Computed values

r2SCAN+rVV10 predicts that a (201)-oriented surface of monoclinic HfTiMnNiSi2 (P21/m, monoclinic) has a workfunction of 4.27 eV.